Relaxed structures from a DFT study of these cases:
- HfCl4 adsorbed on a full inhibitor layer of 1,2-ethanedithiol (bound by ethanedithiol → C2H5S2* + ½ H2; 6.1 per nm²) on bare Cu(111)
- the reaction [C2H4S2]H* + HfCl4 → [C2H4S2]HfCl3* + HCl at a full inhibitor layer of 1,2-ethanedithiol (bound by ethanedithiol → C2H5S2* + ½ H2; 6.1 per nm²) on bare Cu(111)
- HfCl4 adsorbed on a full inhibitor layer of 1,2-ethanedithiol (bound by ethanedithiol → C2H5S2* + ½ H2; 6.1 per nm²), less one molecule per cell, on bare Cu(111)
- the reaction [C2H4S2]H* + HfCl4 → [C2H4S2]HfCl3* + HCl at a full inhibitor layer of 1,2-ethanedithiol (bound by ethanedithiol → C2H5S2* + ½ H2; 6.1 per nm²), less one molecule per cell, on bare Cu(111)
- the reaction HfCl4 → HfCl3* + Cl* at a full inhibitor layer of 1,2-ethanedithiol (bound by ethanedithiol → C2H5S2* + ½ H2; 6.1 per nm²), less one molecule per cell, on bare Cu(111)

They can include metastable forms and reference structures, such as a clean host or a free molecule. Learned potentials proposed many of the starting structures, and made any amorphous part.

A slab (C16Cl3Cu108H39HfS16), relaxed in r2SCAN+rVV10 with the first 54 atoms held:
183
Lattice="13.0813 0 0 -6.5407 11.3288 0 0 0 27.5" pbc="T T F"
Cu 2.907 0 6
Cu 7.267 0 6
Cu 11.628 0 6
Cu 0.727 1.259 6
Cu 5.087 1.259 6
Cu 9.448 1.259 6
Cu -1.454 2.518 6
Cu 2.907 2.518 6
Cu 7.267 2.518 6
Cu 0.727 3.776 6
Cu 5.087 3.776 6
Cu 9.448 3.776 6
Cu -1.454 5.035 6
Cu 2.907 5.035 6
Cu 7.267 5.035 6
Cu -3.634 6.294 6
Cu 0.727 6.294 6
Cu 5.087 6.294 6
Cu -1.454 7.553 6
Cu 2.907 7.553 6
Cu 7.267 7.553 6
Cu -3.634 8.811 6
Cu 0.727 8.811 6
Cu 5.087 8.811 6
Cu -5.814 10.07 6
Cu -1.453 10.07 6
Cu 2.907 10.07 6
Cu 1.454 0 8.055
Cu 5.814 0 8.055
Cu 10.174 0 8.055
Cu -0.727 1.259 8.055
Cu 3.634 1.259 8.055
Cu 7.994 1.259 8.055
Cu 1.454 2.518 8.055
Cu 5.814 2.518 8.055
Cu 10.174 2.518 8.055
Cu -0.727 3.776 8.055
Cu 3.634 3.776 8.055
Cu 7.994 3.776 8.055
Cu -2.907 5.035 8.055
Cu 1.454 5.035 8.055
Cu 5.814 5.035 8.055
Cu -0.727 6.294 8.055
Cu 3.634 6.294 8.055
Cu 7.994 6.294 8.055
Cu -2.907 7.553 8.055
Cu 1.454 7.553 8.055
Cu 5.814 7.553 8.055
Cu -5.087 8.811 8.055
Cu -0.727 8.811 8.055
Cu 3.634 8.811 8.055
Cu -2.907 10.07 8.055
Cu 1.454 10.07 8.055
Cu 5.814 10.07 8.055
Cu 10.917 1.239 10.115
Cu 2.189 1.258 10.123
Cu 6.537 1.258 10.094
Cu -0.002 2.502 10.085
Cu 4.347 2.497 10.101
Cu 8.71 2.485 10.071
Cu 10.902 3.748 10.111
Cu 2.162 3.755 10.117
Cu 6.545 3.764 10.1
Cu 0.003 5.035 10.102
Cu 4.353 5.048 10.068
Cu 8.702 5.017 10.136
Cu -2.177 6.263 10.086
Cu 2.162 6.305 10.085
Cu 6.531 6.268 10.089
Cu -0.016 7.543 10.136
Cu 8.73 7.533 10.103
Cu -2.187 8.802 10.105
Cu 2.178 8.806 10.124
Cu 6.534 8.81 10.128
Cu 4.349 10.041 10.085
Cu -4.358 10.051 10.115
Cu -0.008 10.055 10.091
Cu -2.189 11.319 10.131
Cu 2.162 11.306 10.135
Cu 6.545 11.3 10.115
Cu 4.355 7.541 10.177
Cu 5.067 3.799 12.046
Cu 2.9 5.046 12.047
Cu 0.73 1.246 12.103
Cu 9.489 1.218 12.106
Cu 5.085 1.339 12.141
Cu 0.73 3.749 12.139
Cu 9.474 3.727 12.115
Cu -1.454 5.01 12.125
Cu -1.469 7.512 12.149
Cu 7.278 7.522 12.072
Cu 0.704 8.856 12.135
Cu -1.46 9.998 12.138
Cu 5.106 11.263 12.127
Cu 2.937 0.001 12.161
Cu 7.257 0.011 12.158
Cu 11.656 2.428 12.19
Cu 2.919 2.566 12.223
Cu 7.236 2.552 12.159
Cu 7.254 5.045 12.216
Cu 0.708 6.223 12.173
Cu 9.444 6.18 12.154
Cu 5.062 6.298 12.211
Cu 2.922 7.538 12.195
Cu -3.635 8.816 12.167
Cu 5.127 8.795 12.211
Cu 7.281 9.995 12.208
Cu 2.89 10.099 12.19
S 8.72 2.527 13.889
S -3.001 7.414 13.916
S 1.388 7.498 13.896
S -0.855 11.321 13.89
S -0.583 3.608 14.006
S -4.938 11.086 13.993
S 6.015 5.507 14.105
S 4.186 9.846 14.056
H 11.191 0.876 14.531
S 3.256 2.704 14.523
H 4.25 3.622 14.647
H 1.925 4.69 14.643
H 6.792 7.766 14.579
H 8.485 4.716 14.881
H -1.067 6.502 15.054
C 4.763 11.273 15.092
H 7.553 0.73 15.202
C 6.641 6.871 15.193
H -3.073 10.119 15.202
H 0.682 2.029 15.334
C 0.616 3.119 15.346
C 1.975 3.791 15.258
C 8.849 3.761 15.257
C -1.799 7.263 15.327
H 5.827 11.127 15.284
C 6.729 0.05 15.42
H -1.298 8.231 15.408
C -4.128 10.248 15.446
H 9.907 3.851 15.517
H 2.843 6.554 15.584
H 7.6 6.555 15.609
C 1.856 7.011 15.637
H -4.592 9.267 15.551
H 0.583 10.377 15.582
H 4.691 7.477 15.863
H 6.995 3.036 16
H 1.125 6.27 15.965
H 9.439 0.165 16.156
H 2.473 9.004 16.191
H 5.339 1.46 16.281
H 0.128 3.42 16.275
H 2.34 4.051 16.253
C 5.633 7.129 16.287
C 10.496 0.004 16.371
C 8.005 3.208 16.378
H -2.991 5.909 16.514
C 5.849 0.536 16.551
H 2.719 0.733 16.578
H 11.072 2.292 16.561
C -2.538 6.897 16.596
C 1.828 8.207 16.557
H 0.809 8.588 16.632
H 6.205 9.404 16.632
H 8.442 2.27 16.726
C -4.316 11.094 16.688
H -3.334 7.606 16.824
H -1.447 11.123 16.812
H 5.451 6.226 16.875
H -5.369 11.286 16.905
H 4.046 10.412 16.953
S 11.112 1.31 17.481
S 6.216 8.368 17.491
S 7.924 4.366 17.798
S -1.403 6.791 18.015
S 6.808 0.86 18.095
Cl 4.126 3.106 18.097
H 3.623 8.007 18.131
H -1.284 8.119 18.197
H -4.325 9.245 18.206
S -3.538 10.339 18.155
S 2.304 7.748 18.256
H 6.032 0.155 18.938
Hf 6.171 3.467 19.205
Cl 5.726 5.527 20.178
Cl 6.79 2.229 21.086
